First-principles data

* 3C-silicon carbide [#216], F substituting for C (FC), defect charge +2, spin moment 1 μB, 1×10²⁰ defects per cm³, phonon-electron scattering not included: r2SCAN + T-matrix and Boltzmann transport (remark: this method missed its lab check on dopants that give free carriers; the defect's scattering is probably a little low; leaves out scattering by the defect's spin or reorientation; may not be converged in the phonon mesh; rough, as an atom is too loosely held to be harmonic) thermal conductivity (lattice part, 200 K) 193 W/(m·K), thermal conductivity (lattice part, 400 K) 140 W/(m·K), thermal conductivity (lattice part, 600 K) 107 W/(m·K)
* diamond cubic Si [Fd-3m], Rh on Si's site, neutral, 1 unpaired electron, 1e20 defects/cm³: PBEsol (partly with r2SCAN force constants) + T-matrix and Boltzmann transport (remark: the same calculation in r2SCAN missed its lab check; leaves out scattering by the defect's spin or reorientation; rough, as its electronic state depends on the k-points) thermal conductivity (lattice part, 200 K) 58.9 W/(m·K), thermal conductivity (lattice part, 400 K) 35.9 W/(m·K), thermal conductivity (lattice part, 600 K) 26.4 W/(m·K)
* bixbyite In2O3 [Ia-3], Ir on In's site, S6-symmetric In site, charge +1, 1 unpaired electron, no free-carrier scattering, 1e20 defects/cm³: HSE06 (partly with r2SCAN force constants) + T-matrix and Boltzmann transport (remark: the same calculation in r2SCAN missed its lab check on dopants that give free carriers; the defect's scattering is probably a little low; leaves out scattering by the defect's spin or reorientation) thermal conductivity (lattice part, 200 K) 20.1 W/(m·K), thermal conductivity (lattice part, 400 K) 8.92 W/(m·K), thermal conductivity (lattice part, 600 K) 6.04 W/(m·K)
* zinc-blende indium(III) arsenide [#216], vanadium substituting for In, neutral defect with 2 unpaired electrons, concentration 1 × 10²⁰ cm⁻³: HSE06 (partly with r2SCAN force constants) + T-matrix and Boltzmann transport (remark: the same calculation in r2SCAN missed its lab check; leaves out scattering by the defect's spin or reorientation) thermal conductivity (lattice part, 200 K) 29.6 W/(m·K), thermal conductivity (lattice part, 400 K) 15.3 W/(m·K), thermal conductivity (lattice part, 600 K) 9.89 W/(m·K)